substitutional Al on Mo sites at the MoSi$_2$(110)/TaN(0001) interface (tetragonal MoSi$_2$, Ta-terminated WC-type TaN), area per solute 0.71 nm², supercell with 4:9 surface cells, rotation angle 0.1°, in-plane strains in TaN of 2.8% and 2.5%
functional: DFT-r2SCAN
remark: not checked against measurements; an idealized interface, with no sites tried inside the TaN; the host has moments that may be an artifact; the conductor would break within itself first
E$_{seg}$^FS, substitutional solute from bulk MoSi$_2$ to the MoSi$_2$ fracture surface (negative = bound): -3.12 eV

Cu substituting for Si at the (211) twin boundary in C11b MoSi2, one solute atom per 0.85 nm²
functional: DFT-r2SCAN
remark: not checked against measurements
FS segregation energy of the solute from a substitutional site in bulk MoSi$_2$, minimum-energy site on either fracture surface (negative = bound): -0.41 eV